DFT results

- CoBiSe [Pmn21]: r2SCAN atomic volume 20 Å³/atom
- MgLuZn [P-62m], on the lattice of MgLaZn: r2SCAN lowest Γ-point phonon frequency excluding acoustic modes (imaginary reported as negative) 59.81 cm^-1
- stannite Cu2ZnGeTe4, uniaxial strain ∥ [100]: +0.75%: HSE06 atomic volume 28 Å³/atom
- BaSrCuO2Se [I4/mmm]: PBEsol+DMFT maximum long-time d-shell magnetic moment in the paramagnetic phase 0.016 μB, largest instantaneous d-electron local moment 0.337 μB, quasiparticle mass enhancement 1/Z 1.002
- HfTaMn2 [P4/mmm]: optB88-vdW DOS near EF (about ±0.4 eV) 0.887 states/eV per atom, largest single-site spin moment (m_max) 0.002 μB
- Ta4SnC2P [P-6m2]: LAK E_form -0.5 eV/atom
- Ba2TlSbO6 [I4/m]: PET-OMAD-S (machine-learned potential) atomic volume 15 Å³/atom
- CaRhP [I41md]: MACE-MPA-0 (machine-learned potential) atomic volume 19 Å³/atom
- W4Nb3Mo [Cm], (001)-plane biaxial strain: +0.75%: HSE06 atomic volume 16 Å³/atom
- KLiTe [P4/nmm]: TPSS harmonic mean of the directional hole effective masses 0.672 m_e
- SrMgAg [P4/nmm], constrained to the SrMgZn lattice: r2SCAN DOS near EF (about ±0.2 eV) 0.620 states/eV per atom, ħω_p (directional average) 5.058 eV, intraband plasma frequency ωp (E ∥ ab) 5.693 eV, c-axis Drude plasma frequency 3.453 eV, (ρλ)_avg over directions 13.73 10⁻¹⁶ Ω m², ρ0λ within the basal plane 11.15 10⁻¹⁶ Ω m²
- HgSb2F8 [C2/m]: PBEsol atomic volume 16 Å³/atom